Formula	Space group	Case	Method	Remark	Result	experiment
beta-tungsten diphosphide(010)	-	16.7 Å thick	PBE	doubtful: it includes the strain energy of another functional's geometry	surface energy σ 1.42 J m-2	-
orthorhombic CLi	#71	Ga_C, 1 in every 16 substituted	PW91	-	net spin magnetisation per cell 1 μ_B; largest atomic spin magnetic moment 0.401 μ_B	-
trigonal Al2InSb3(11-20)	#156	4.5 Å thick	PBE0@PBE	-	ionization potential 5.71 eV	-
trigonal CGeSi2	#156	-	PBE+D3(BJ)	-	N(E) within ~0.2 eV of EF 0.186 states/eV per atom	-
orthorhombic InNi2Sb	#31	-	PBEsol	-	N(E) within ~0.2 eV of EF 0.386 states/eV per atom	-
monoclinic HfN6O3Zr5	#8	-	PBEsol	-	volume per atom 11.9 Å^3/atom	-
A15 IrTi3	#223	Cd_Ir, Cd doping level: 25%	r2SCAN	-	a-axis lattice constant 5.049 Å; avg. dopant–NN distance (12 neighbors) 2.895 Å; relative change in mean atomic volume 3.014 %	-
tetragonal C5Si4Sn	#82	neutral Vac_C (next to 3 Si and 1 Sn), 30-site supercell, all Δμ = 0 relative to the elemental phases	SevenNet-l3i5+D3(BJ) (machine-learned potential)	-	defect formation energy 1.83 eV	-
Al2NP	P3m1	-	PBE	doubtful: it includes the strain energy of another functional's geometry	heat of formation -0.67 eV atom⁻¹	-
hexagonal B8Nb3Zr	#191	neutral B_i, 24-site supercell, all Δμ = 0 relative to the elemental phases	r2SCAN	-	defect formation energy 6.21 eV	-
tetragonal ClFLi2(110)	#123	7.1 Å thick	r2SCAN+D3(BJ)	-	ionization potential 7.75 eV	-
HfZr2Ti5N4	Amm2	-	r2SCAN	-	N(E) within ~0.4 eV of EF 0.460 states/eV per atom	-
rhombohedral HfMo3WZr	#160	neutral Mo_Hf, 24-site supercell, all Δμ = 0 relative to the elemental phases	r2SCAN	doubtful: it includes the strain energy of another functional's geometry	defect formation energy 1.62 eV	-
ferroelectric orthorhombic zirconium oxide(100)	-	13.3 Å thick	PBEsol	-	E_vac − E_CBM 3.65 eV	ZrO2 (phase not stated): electron affinity = 2.07 eV
tetragonal As2CaPd2(100)	#139	4.3 Å thick	r2SCAN	-	surface energy σ 0.80 J m-2	-
rhombohedral cadmium(II) chloride	#166	ultrathin sheet, 3L	r2SCAN+D3(BJ)	-	E_vac − E_CBM 3.98 eV	-